formula  symmetry  method  remark  result  expt.
tetragonal Ca15FeS16 (calcium iron sulfide)  I4/mmm  DFT-r2SCAN  the magnetic order is undecided  max. atomic moment 3.58 Bohr magnetons; magnetisation μ0M 0.06 T; energy by which FM order is favored over the best competing order 0.0 meV per magnetic atom  -
Ni  Fm-3m  r2SCAN+rVV10  -  max. atomic moment 0.81 Bohr magnetons; magnetisation μ0M 0.83 T; absolute spin polarisation at the Fermi level 76 %; energy by which FM order is favored over the best competing order 92 meV per magnetic atom  ordered moment 0.6 μB (fcc, for Ni, 0 K, neutron diffraction), saturation magnetisation 0.64 T
tetragonal Ca15CuS16 (calcium copper sulfide)  I4/mmm  DFT-HSE06  -  max. atomic moment 0.55 Bohr magnetons; magnetisation μ0M 0.00 T; energy by which FM order is favored over the best competing order -2 meV per magnetic atom  -
tetragonal SrCo2Ge2 (strontium cobalt germanide)  I4/mmm  r2SCAN+rVV10  -  max. atomic moment 1.31 Bohr magnetons; magnetisation μ0M 0.00 T; absolute spin polarisation at the Fermi level 0.0 %; energy by which FM order is favored over the best competing order -23 meV per magnetic atom  -